First-principles data

compound	case	theory	remark	average bond length for the stretching mode [Å]
(101) surface of α-cristobalite SiO₂ with 4.9 Q³ silanols/nm²	band of the O-H stretch of weakly hydrogen-bonded OH bonded to Si (the higher in wavenumber of 2 such; 2 modes per cell) at the reacting site after the step O-Ru(C5H5)* + HCOOH → O-Ru(O2CH)* + CpH (earlier: RuCp2 binds at O-H and loses Cp as CpH), lateral cell size 1.6 nm²	rev-vdW-DF2	the product may have lower forms	0.977